crystal & symmetry & system & functional & remark & surface energy [J/m2] & lab value \\
\hline
HfO2 & P42/nmc & (100) surface, 3.6 Å film & CHGNet 0.3.0 (machine-learned potential) & - & 0.7 & - \\
defect stannite ZnIn2Se4 & I-42m & (101) surface, 15.3 Å film & r²SCAN & - & 0.5 & - \\
HgZnS2 & P3m1 & (11-20) surface, 5.9 Å film & PET-MAD-S 1.6 (machine-learned potential) & - & 0.3 & - \\
rutile TiO2 & P42/mnm & (100) surface, 9.3 Å film & PBE & - & 0.6 & TiO2 (rutile, P42/mnm): mean surface energy = 2.2 J/m² (anhydrous surface) \\
(100) tetragonal LaYSi surface & I4/mmm & 6.7 Å film & PBEsol & - & 1.1 & - \\
TeSe & C2 & (100) surface, 11.1 Å film & PBE & - & 0.5 & - \\
WMo3 & P4/mmm & (110) surface, 4.5 Å film & EAM (force field) & - & 2.3 & - \\
corundum-type Ti2O3 & R-3c & (0001) surface, 9.3 Å film & LDA & doubtful: it includes the strain energy of another functional's geometry & 2.1 & - \\
(110) zinc-blende HfC surface & - & 3.5 Å film & PBEsol & - & 2.1 & HfC (phase not stated): mean surface energy = 2.13 J/m² (1723 K, multiphase equilibrium) \\
(11-20) rhombohedral In2PSb surface & R3m & 6.5 Å film & PBEsol & - & 0.5 & - \\
B2 TiRu & Pm-3m & (110) surface, 10.9 Å film & r²SCAN & doubtful: it includes the strain energy of another functional's geometry & 2.8 & - \\
(100) orthorhombic CdZn2S2Se surface & Imm2 & 5.9 Å film & PBEsol & - & 0.5 & - \\
(10-10) 6H-ZnS surface & - & 4.4 Å film & PET-MAD-S 1.6+D3(BJ) (machine-learned potential) & - & 1.1 & - \\
(001) cubic Fe surface & Fm-3m & 3.4 Å film & PBE & doubtful: it includes the strain energy of another functional's geometry & 2.2 & Fe (α (bcc), Im-3m): mean surface energy = 2.2 J/m² \\
(010) monoclinic HfZrH4 surface & C2/m & 7.0 Å film & PBEsol & - & 2.1 & - \\
(11-20) trigonal Ga2NAs surface & P3m1 & 3.6 Å film & r²SCAN & doubtful: it includes the strain energy of another functional's geometry & 0.1 & - \\
TaMoCN & P3m1 & (11-20) surface, 7.3 Å film & PET-OMat-S (machine-learned potential) & - & 2.2 & - \\
(110) pyrite-type CuSe2 surface & - & 6.6 Å film & PET-OMAD-S (machine-learned potential) & - & 0.5 & - \\
(11-20) rhombohedral Al2CS surface & R3m & 10.2 Å film & PBE & doubtful: it includes the strain energy of another functional's geometry & 1.0 & - \\
(11-20) trigonal CoPtNi surface & P3m1 & 6.6 Å film & PBEsol & - & 2.4 & - \\
(100) orthorhombic HfIrSi2 surface & Pmn21 & 12.1 Å film & PBEsol & doubtful: it includes the strain energy of another functional's geometry & 1.7 & - \\
(11-20) trigonal BaCd2CTe surface & P3m1 & 4.4 Å film & PBEsol & doubtful: it includes the strain energy of another functional's geometry & 0.5 & - \\
zinc-blende GaBi & F-43m & (110) surface, 9.1 Å film & PBE & - & 0.3 & - \\
(100) tetragonal TiAu3 surface & I4/mmm & 8.5 Å film & PET-OMat-S (machine-learned potential) & - & 1.2 & - \\